Simulation summary

- (11-20) surface of α-AlF3, reaction Al* + 3 F* + Al(CH3)3(g) → Al vacancy + AlF2(CH3)(g) + AlF(CH3)2(g) at a top Al atom (originally bonded to 5 F), 1.39 nm² cell: rev-vdW-DF2//r2SCAN+rVV10 (remark: r2SCAN+rVV10 missed its lab check on which materials etch) overall reaction energy per atom removed 3.09 eV
- fluorinated α-Al2O3 (0001) surface with an F coverage of 15.3 nm⁻², reaction Al* + 3 F* + DME(g) → Al vacancy + AlF3(DME)(g) (DME = 1,2-dimethoxyethane) at a top Al atom (originally bonded to 3 O and 3 F), 1.37 nm² cell: HSE06-D3(BJ)//r2SCAN+rVV10 (remark: not checked against measurements) overall reaction energy per atom removed 3.03 eV